{"formula": "PtSSe", "case": "sheet, strained -1.5% along both in-plane axes", "xc": "DFT-PBEsol", "electron affinity χ [eV]": 4.36}
{"formula": "N8Nb7Ti", "sg": "Cmmm", "xc": "WC", "average volume per atom [Å^3/atom]": 10.5}
{"formula": "GaAl7", "sg": "P4/mmm", "xc": "DFT-PBE", "formation energy per atom [eV per atom]": 0.01}
{"formula": "AlNiRhRu", "sg": "F-43m", "xc": "DFT-PBE", "remark": "doubtful", "average volume per atom [Å^3/atom]": 13.2}
{"formula": "SeTeW", "sg": "P-6m2", "case": "biaxial ε_∥ = +0.5%, (0001) plane", "xc": "HSE06@PBE", "calculated band gap [eV]": 1.00}
{"formula": "Cr3Si-type AsV3", "case": "(110) in-plane biaxial strain of +1.5%, no out-of-plane cell relaxation", "xc": "B3LYP", "calculated band gap [eV]": 0.00, "measured": "unstrained AsV3 (A15, Pm-3n): band gap = 0 eV (a metal, no gap)"}
{"formula": "CdO6Pr2Ti", "sg": "Fm-3m", "case": "same cell size and shape as Pr2CoTiO6", "xc": "PBEsol+U", "remark": "doubtful: the run may have ended in a false, metastable or unconverged electronic or spin state", "magnetic moment per atom [μ_B/atom]": 0.17}
{"formula": "N2NbTi", "sg": "I4_1/amd", "xc": "DFT-r2SCAN", "formation energy per atom [eV per atom]": -1.54}
{"formula": "SnSi2CGe2", "sg": "P3m1", "case": "-2% uniaxial strain along [0001]", "xc": "DFT-r2SCAN", "strain energy [meV atom⁻¹]": 5.177, "σ (uniaxial, tension positive) [GPa]": -4.197}
{"formula": "ordered SnS0.5Se0.5", "sg": "R-3m", "case": "biaxial ε_∥ = -1%, (10-10) plane", "xc": "DFT (LDA)", "remark": "without LO-TO splitting", "ω_max(Γ) [cm⁻¹]": 187}
{"formula": "CN4Ta2W3", "sg": "Amm2", "xc": "DFT-PBEsol", "electronic DOS in a window of about ±0.2 eV centered on the Fermi energy [states/eV per atom]": 0.326}
{"formula": "ordered ZnS0.25Se0.375Te0.375", "sg": "Pm", "case": "biaxial ε_∥ = -1.5%, (001) plane", "xc": "Stillinger-Weber (force field)", "strain energy [meV atom⁻¹]": 6.182, "mean in-plane stress (negative in compression) [GPa]": -2.798}
{"formula": "As2GaSb", "sg": "R3m", "xc": "DFT-PBEsol", "formation energy per atom [eV per atom]": 0.06}
{"formula": "Hf2S8SnZr", "sg": "I-42m", "xc": "DFT-r2SCAN", "formation energy per atom [eV per atom]": -1.30}
{"formula": "Fe3Li3O8Pd", "sg": "R-3m", "case": "biaxial ε_∥ = -1.6%, (0001) plane", "xc": "DFT-PBEsol", "magnetic moment per atom [μ_B/atom]": 0.96}
{"formula": "ordered Ba2ZnAs0.5P0.5Bi", "sg": "Cm", "case": "biaxial ε_∥ = +3%, (001) plane", "xc": "PET-OMat-S+D3(BJ) (machine-learned potential)", "strain energy [meV atom⁻¹]": 11.02, "mean in-plane stress (negative in compression) [GPa]": 1.726}